DFT results

The (010) face of Ba<sub>2</sub>TiS<sub>3</sub>Se (Immm, orthorhombic) (12.2 Å thin film) was studied in PET-OMat-S (machine-learned potential), where its surface energy equals 0.3 J/m2.
Within AK13, a neutral aluminum vacancy (next to 3 As and 1 Sb) in InAl<sub>3</sub>As<sub>3</sub>Sb (P1, triclinic) (32-atom supercell) is found to have a computed widest gap near the Fermi level of 1.550 eV and a computed gap between filled and empty levels of 0.000 eV.
Nickel incorporated on the silver sublattice in α′-Ag<sub>3</sub>In (Pm-3m, cubic) (substitution level 1/24) was studied in DFT (r2SCAN), where its substitution energy equals 0.4 eV.
Within DFT-PBEsol, a sheet of UNI is found to have a lattice constant a of 3.847 Å and a height between the outermost atoms of 6.098 Å.